{"formula": "cubic Mg3CdTe4", "sg": "P-43m", "case": "Ir_Mg, an ordered alloy", "xc": "DD-RSH-CAM", "zero-phonon line for hole capture in charge state -1 [eV]": 2.35, "Franck-Condon shift dFC for capture of a hole by a center of charge -1 [eV]": 0.36, "mean energy of the phonons coupled to hole capture by a centre of charge -1 [meV]": 17, "S (Huang–Rhys, lower bound) for h⁺ capture at q = -1": 21.1, "classical barrier ΔEb for non-radiative hole capture in the -1 charge state [eV]": 2.81, "peak emission energy Eem for hole capture at charge -1 (if radiative) [eV]": 2.00}
{"formula": "the (010) surface of θ (C2/m) Al2O3", "case": "with water at a chemical potential of -1.0 eV from a free molecule's energy at 0 K, lowest termination found", "xc": "r²SCAN+rVV10", "remark": "this method missed its lab check", "E_surf [J/m^2]": 1.14}